Simulation summary

As1 Pd8 V2 [Immm] | r2SCAN | formation enthalpy -0.26 eV atom⁻¹
Ag1 In2 Mg6 [P-62m] | r2SCAN | formation enthalpy -0.14 eV atom⁻¹